First-principles data

At the optB88-vdW//rev-vdW-DF2 level, chlorine transfer from adsorbed SiBrCl₂ to the Si-terminated HfSi(210) surface (b < c < a setting) to form adsorbed SiBrCl (remark: not checked against measurements) shows a reaction energy relative to isolated adsorbed species, without coadsorbate interactions of -0.37 eV.
According to r2SCAN+rVV10, an F atom (bonded to B, and to Hf of the surface; F-B 1.57 Å, F-surface Hf 2.08 Å) of intact adsorbed BF3 on bare monoclinic-phase HfO₂ (001) substrate (surface concentration Γ = 0.95 nm⁻²) (remark: the surface is metastable, as it has a lower form; partly dissociated, with a bond stretched by over 18%; at best metastable, as a reacted form is lower; a bond of the surface opens) has a height above the topmost non-hydrogen atom of the adsorbate-free surface of 0.6 Å.
According to r2SCAN+rVV10, Pca2₁ HfO₂ with 6.25% Gd on cation sites, compensated by vacancies on 1.56% of O sites (film constrained in plane to the (111) net of the polar phase, biaxially strained by 0%, own lowest-energy orientation, alloy modeled by one Hf₃₀Gd₂O₆₃ SQS) has an average volume per cation of 33.58 Å^3 and a mean in-plane stress (tensile positive) of 0.2 GPa.
At the r2SCAN on HSE06 geometries level, a manganese atom occupying a magnesium lattice site (MnMg) in rocksalt magnesium monoxide (charge +2, spin 3/2, about Oh symmetry, nucleus: Mn with 6 O at 1.93 Å, part of the defect and with the most spin) (remark: transition-metal guests' couplings missed their lab check; the orbital term is left out, and may be large) shows a ⁵⁵Mn isotropic hyperfine coupling constant of -106 MHz and a uniaxial hyperfine parameter b of manganese-55 (defined by A∥ = a + 2b) of 0.00 MHz.
According to r2SCAN + transition-state theory with r2SCAN vibrations, CuAl in C2/m, No. 12 (Al-rich by 0.2 at.%, β = 125°) (remark: this method missed its lab check on diffusion in compounds; leaves out a mechanism that could be faster; a lower path may exist) has an activation volume for net-transport (non-tracer) diffusion of whole formula units along the a axis of 0.00 atomic volumes.
According to r²SCAN, the Mo_Al substitution at the CSL Σ5 (310)[001] symmetric tilt boundary in θ CuAl₂ (Al substitutional site, 2.2 Å off the boundary plane, 1 solute/0.91 nm²) (remark: not checked against measurements) has a bulk-to-segregation-site energy difference for the solute, substitutional in bulk CuAl₂ as reference (negative = exothermic segregation) of -0.03 eV.
According to rev-vdW-DF2, an adatom of Fe on free-standing monolayer 2H-MoTe2 (remark: the same atoms are lower as another defect; such values missed their lab check) has a (+1/0) CTL above the VBM of 0.22 eV, a (+1/0) CTL below the CBM of 0.88 eV, an ε(+1/0) vs. vacuum of -4.86 eV, a (0/-1) CTL above the VBM of 1.27 eV, a (0/-1) CTL below the CBM of -0.16 eV and an ε(0/-1) vs. vacuum of -3.81 eV.
At the HSE06 on r2SCAN geometries level, a Zn atom (bonded to 4 O; 3.93 Å from the defect) at an O vacancy with one H 2.4 Å away (charge -1; as H on metal; the missing O was bonded to 2 In, 1 Ga and 1 Zn; the metals nearest to the vacant site are In at 1.5 Å, In at 1.8 Å, Zn at 2.6 Å, Ga at 2.9 Å and Zn at 3.7 Å) in a-In–Ga–Zn–O with cation ratio In:Ga:Zn = 5:1:3 (remark: such values missed their lab check; a learned potential made the glass; it may ionize in a larger cell; metals trap two of the electrons, and in HSE06 such forms are almost never as stable as charge +1) shows a C_Q (e²qQ/h) of ⁶⁷Zn of -19.0 MHz.
According to harmonic transition-state theory on r2SCAN+rVV10//rev-vdW-DF2, the elementary step SiCl₂I₂* → SiCl₂I* + I* at the Si/Ti-terminated (0001) surface of Ti₅Si₃ (remark: the same calculation in rev-vdW-DF2 missed its lab check on barriers; run without spin, with rev-vdW-DF2's change with spin added; the program warned about an electronic state; it probably has a faster way to split; a reactant or product has no intact minimum) has a log10 of the site-normalized backward rate constant in s⁻¹ at unit coverages, 300 °C of -10.1.
According to r²SCAN, an O atom (bonded to 2 In and 2 Zn; 2.70 Å from the defect) at an O vacancy holding one H (charge -1; as H on metal; the missing O was bonded to 2 In and 2 Zn; nearest metals In at 1.7 Å, In at 2.1 Å, Zn at 2.3 Å, Zn at 2.3 Å and In at 3.2 Å) in a-In–Ga–Zn–O with cation ratio In:Ga:Zn = 4:2:3 (remark: not checked against measurements; a learned potential made the glass; metals trap two of the electrons, and in HSE06 such forms are almost never as stable as charge +1; without the cell's charged background, about 0.2 eV higher per unit of positive charge; with the core hole its sign may differ) has an O 1s BE shift (initial state only) vs. mean O BE of the defect-free film of 0.29 eV and an initial-state contribution to the O 1s binding energy shift, referenced to the same atom with no defect present of 0.03 eV.
According to PW6B95-D3(BJ)//ωB97X-D3(BJ), the reactant complex (RC) of the protolysis GaF₃(g) + CH₃CH₂OH(g) → Ga(CH₃CH₂O)F₂(g) + HF(g) (singlet state) (remark: not checked against measurements) has a H_rel (298 K, separated reactants as zero) of -123.7 kJ/mol.
According to ωB97X-D3(BJ), the gas-phase abstraction Co(acac)2 + OH → Co(CH3C(O)CHC(CH2)O)(acac) + H2O (acac: acetylacetonate) has a bond length r(C–H) (reactant 1, reacting bond) of 1.10 Å, a BO_Mayer(C–H) of the reacting bond in reactant 1 of 0.95, a net charge on the Co atom in reactant 1 by Hirshfeld partitioning of 0.43 e and a Hirshfeld partial charge on C at the reaction center of the first reactant of -0.12 e.
At the r²SCAN level, an O atom (bonded to 2 In and 1 Ga; 3.88 Å from the defect) at interstitial H (charge -1; as a hydroxyl; nearest metals Ga at 2.5 Å, Ga at 2.5 Å, Ga at 2.5 Å, Ga at 2.6 Å and In at 2.8 Å) in indium gallium oxide (amorphous, 1 In per 2 Ga) (remark: not checked against measurements; a learned potential made the glass; metals trap two of the electrons, and in HSE06 such forms are almost never as stable as charge +1; includes a lasting rearrangement of the glass; without the cell's charged background, about 0.2 eV higher per unit of positive charge; with the core hole its sign may differ) shows an O 1s BE shift (initial state only) vs. mean O BE of the defect-free film of 0.10 eV and an initial-state contribution to the O 1s binding energy shift, referenced to the same atom with no defect present of -0.17 eV.
According to RPBE//r2SCAN+rVV10, the ligand transfer F* + BCl3 → Cl* + BFCl2, which hands Cl to a top Hf atom (originally bonded to 6 F) on HfF₄ (100) (1.52 nm^2 surface supercell) (remark: r2SCAN+rVV10 missed its lab check on barriers) has an activation energy from the adsorbed state of 0.14 eV and an activation energy of the reverse reaction, measured from the adsorbed products of 0.07 eV.
At the ωB97M-V//ωB97X-D3(BJ) level, the homogeneous gas-phase protolytic reaction between TiClI₃ and HCl producing TiCl₂I₂ and HI (remark: this method missed its lab check on transition metals' reaction enthalpies) shows an enthalpy of reaction at 298 K of -14.3 kJ/mol, a Gibbs free energy change for the reaction at 100 °C and 1 bar of -18.0 kJ/mol, a Gibbs free energy change for the reaction at 200 °C and 1 bar of -19.4 kJ/mol, a Gibbs free energy change for the reaction at 300 °C and 1 bar of -20.8 kJ/mol and a Gibbs free energy change for the reaction at 400 °C and 1 bar of -22.2 kJ/mol.
According to PBEsol, the band of the symmetric Ru-Si stretch of SiH bonded to three Ru (one mode per cell) at the reacting site before the step SiH3* → SiH2* + H* (earlier: SiH4 dissociates at its bond to H) on bare Ru(0001) (1.0 nm² cell) (remark: not checked against measurements; other bonds also changed, which the equation doesn't show) has an infrared intensity I⊥ (per cell, field perpendicular to the surface plane) of 3.6 km/mol.
At the r2SCAN+rVV10 level, the ligand transfer F* + GaCl3 → Cl* + GaFCl2, which hands Cl to a top Zn atom (originally bonded to 5 F) on ZnF2(110) (1.65 nm² cell) (remark: this method missed its lab check on barriers; no saddle was found) shows an activation energy from the adsorbed state of 2.25 eV.
According to HSE06 on r2SCAN geometries, a Ga atom (bonded to 5 O; to 4 O without the defect; 3.15 Å from the defect) at an O vacancy (charge 0; the missing O was bonded to 3 Ga; nearest metals Ga at 2.1 Å, Ga at 2.1 Å, Ga at 2.3 Å, Ga at 3.0 Å and Ga at 3.2 Å) in amorphous Ga2O3 (remark: such values missed their lab check; a learned potential made the glass) has a ⁷¹Ga C_Q of 15.1 MHz.
At the HSE06-D3(BJ)//r2SCAN+rVV10 level, the etch step (*C)2(*CH)CH + HCl(g) → (*C)(*CH)CHCl + *CH (HCl breaking the C-C back bond) on diamond(100)-(2×1):H, one H per dimer carbon atom (supercell cross-section 1.01 nm²) (remark: r2SCAN+rVV10 missed its lab check on barriers) shows an activation energy from the adsorbed state of 4.09 eV, a transition-state energy relative to the separated reactants of 3.93 eV, a ΔE‡_rev of 0.55 eV and a ΔE‡_overall (maximum of Ej − Ei with state j after state i) of 4.09 eV.
According to rev-vdW-DF2, an ordered monolayer of the alcohol C4H10O (R-OH → RO* + ½ H2, R = butyl) on clean Au(111) (grafting density 5.49 molecules/nm², 2 per simulation cell) (remark: not checked against measurements; without the herringbone reconstruction) has a grafting energy per molecule from the vapour onto the ungrafted surface (favourable when negative) of 0.60 eV, a grafting energy per unit area from the vapour onto the ungrafted surface (negative = favourable) of 3.3 eV/nm² and a bare-substrate work function of 5.48 eV.
According to LAK + defect scattering theory, interstitial N next to a vacancy of Al in Al3Zr in I4/mmm (vacancy on the 4c Al site, D023 structure) (remark: not checked against measurements) has an average residual resistivity per at.% over crystal directions, dilute limit of 29.2 μΩ cm per at.%.
According to RPBE, a regular Si-O bond in the near-interface region of SiO₂ on the polar surfaces of the 4H polytype of SiC (model 4) (1.4 Å into the amorphous SiO2 from interface 1, the Si face, (0001), of 4H-SiC against SiO2, total charge 0, reaction: Si-O + H2 → Si-H + H-O) (remark: one path at one site in one model; not checked against measurements) has an activation barrier in the forward direction of 2.36 eV, an activation energy for the reverse reaction, Ea,r of 0.87 eV and a reaction energy of 1.48 eV.
At the HSE06 level, the oxygen-zirconium pair (ON–ZrAl) in wurtzite aluminium nitride (charge +1, spin 1/2, about Cs symmetry, nucleus: N with 4 Al at 1.90 to 2.00 Å and 1 Zr at 2.69 Å, 2.69 Å from the atom with the most spin) shows a PAW-sphere p spin population of the atom of 0.003 electrons.
At the HSE06 level, the germanium-nitrogen pair (Ge_Ga–Nᵢ) in wurtzite gallium mononitride in P6₃mc, No. 186 (charge +1, spin 1/2, about C1 symmetry, nucleus: Ge with 4 N at 1.80 to 1.88 Å, part of the defect, 2.66 Å from the atom with the most spin) (remark: the sign means little, as η is near 1) shows an e²qQ/h of ⁷³Ge of 15.7 MHz and a η of 0.93.